When Au₄In₄SnSb₃ (Amm2) is calculated with MACE-MPA-0 (machine-learned potential), the largest normal-mode wavenumber at the simulation cell's Brillouin-zone center is 125.1 cm⁻¹ and the E_mix (ref. AuInSn and AuInSb, both Amm2) is -4.586 meV atom⁻¹.
When TiSiN₂O (Cc) is calculated with PBEsol, the largest normal-mode wavenumber at the simulation cell's Brillouin-zone center is 949.4 cm⁻¹.
When La₂Y₂ScAl₃O₁₂ (P4̄) is calculated with MACE-MPA-0 (machine-learned potential), the largest normal-mode wavenumber at the simulation cell's Brillouin-zone center is 755.0 cm⁻¹.
We ran PBE+D3(BJ) on CaPbI4 (P2/m) and found that its largest normal-mode wavenumber at the simulation cell's Brillouin-zone center is 193.2 cm⁻¹ and its E_mix (ref. PbI₂ and CaI₂, both P3̄m1) is 0.397 meV atom⁻¹.